{"formula": "MoReSe4", "case": "two-dimensional crystal, biaxial strain ε∥ = +1%", "xc": "GGA-PBEsol", "E_vac − EF [eV]": 4.3}
{"formula": "CaSnSe2Te", "case": "two-dimensional crystal", "xc": "r²SCAN", "remark": "doubtful", "E_vac − EF [eV]": 5.5}
{"formula": "ZrSnSe4", "case": "two-dimensional crystal, uniaxial ΔL/L0 = -2.4% along the in-plane direction orthogonal to a shortest lattice vector", "xc": "GGA-PBE", "E_vac − EF [eV]": 5.8}
{"formula": "SnTe2", "case": "sheet", "xc": "LDA", "remark": "doubtful", "E_vac − EF [eV]": 5.5}
{"formula": "GeBi2Se2Te2", "case": "two-dimensional crystal, uniaxial ΔL/L0 = -1% along the in-plane direction orthogonal to a shortest lattice vector", "xc": "PW91", "remark": "doubtful", "E_vac − EF [eV]": 4.5}
{"formula": "TiZrNTe2", "case": "sheet", "xc": "r²SCAN", "remark": "doubtful", "E_vac − EF [eV]": 4.5}
{"formula": "TaWTe4", "case": "two-dimensional crystal, biaxial strain ε∥ = -2%", "xc": "GGA-PBEsol", "E_vac − EF [eV]": 4.8}
{"formula": "TiVSe2Te2", "case": "two-dimensional crystal, biaxial strain ε∥ = -2%", "xc": "GGA-PBE", "remark": "doubtful", "E_vac − EF [eV]": 4.5}
{"formula": "SnTiS2Se2", "case": "two-dimensional crystal", "xc": "LDA", "remark": "doubtful", "E_vac − EF [eV]": 6.2}
{"formula": "AgGaSSe", "case": "two-dimensional crystal", "xc": "r²SCAN", "remark": "doubtful", "E_vac − EF [eV]": 4.9}
{"formula": "ZrTe2", "case": "two-dimensional crystal", "xc": "LDA", "E_vac − EF [eV]": 5.1}
{"formula": "Ge2PbC3", "case": "two-dimensional crystal, biaxial strain ε∥ = +2.4%", "xc": "GGA-PBEsol", "remark": "doubtful", "E_vac − EF [eV]": 4.3}
{"formula": "TiSeTe", "case": "sheet", "xc": "LDA", "remark": "doubtful", "E_vac − EF [eV]": 5.2}
{"formula": "TaSe2", "case": "sheet", "xc": "GGA-PBE", "E_vac − EF [eV]": 4.6}
{"formula": "TiSSe", "case": "two-dimensional crystal, uniaxial ΔL/L0 = +1.2% along the in-plane direction orthogonal to a shortest lattice vector", "xc": "LDA+SOC", "E_vac − EF [eV]": 5.7}
{"formula": "TaWS4", "case": "two-dimensional crystal, biaxial strain ε∥ = +4.5%", "xc": "GGA-PBEsol", "E_vac − EF [eV]": 6.0}
{"formula": "ordered NbPtS2Te1.5Se0.5", "case": "two-dimensional crystal", "xc": "WC", "remark": "doubtful", "E_vac − EF [eV]": 4.5}
{"formula": "TaSnTe4", "case": "two-dimensional crystal", "xc": "PW91", "E_vac − EF [eV]": 4.7}
{"formula": "Cr3Se4", "case": "sheet, -1% uniaxial strain along a shortest lattice vector", "xc": "LDA", "E_vac − EF [eV]": 5.1}
{"formula": "TaSSe", "case": "sheet, on the lattice of MoSSe", "xc": "GGA-PBEsol", "remark": "doubtful", "E_vac − EF [eV]": 5.3}
{"formula": "MoZrSe2Te2", "case": "sheet", "xc": "BLYP", "remark": "doubtful", "E_vac − EF [eV]": 4.9}
{"formula": "MoReS4", "case": "two-dimensional crystal", "xc": "GGA-PBE", "E_vac − EF [eV]": 4.5}
{"formula": "CuTeMoO6", "case": "two-dimensional crystal", "xc": "GGA-PBEsol", "E_vac − EF [eV]": 7.1}
{"formula": "MoSeTe", "case": "two-dimensional crystal, biaxial strain ε∥ = +3%", "xc": "GGA-PBE", "E_vac − EF [eV]": 4.8}
{"formula": "ReSSe", "case": "two-dimensional crystal", "xc": "r²SCAN", "remark": "doubtful", "E_vac − EF [eV]": 4.5}
{"formula": "Nb3SnSe2S6", "case": "two-dimensional crystal", "xc": "GGA-PBEsol", "E_vac − EF [eV]": 5.3}
{"formula": "SbVTe4", "case": "two-dimensional crystal", "xc": "RPBE", "E_vac − EF [eV]": 4.9}
{"formula": "CoBr2", "case": "two-dimensional crystal", "xc": "GGA-PBEsol", "E_vac − EF [eV]": 5.7}
{"formula": "TaSnSe4", "case": "sheet, +3% uniaxial strain along a shortest lattice vector", "xc": "r²SCAN", "E_vac − EF [eV]": 5.4}
{"formula": "NbSe2", "case": "two-dimensional crystal", "xc": "GGA-PBE", "E_vac − EF [eV]": 5.5}
{"formula": "VNbSe4", "case": "two-dimensional crystal, constrained to the VNbS4 lattice", "xc": "LDA", "E_vac − EF [eV]": 5.6}
{"formula": "CdSiS3", "case": "two-dimensional crystal", "xc": "r²SCAN", "remark": "doubtful", "E_vac − EF [eV]": 5.0}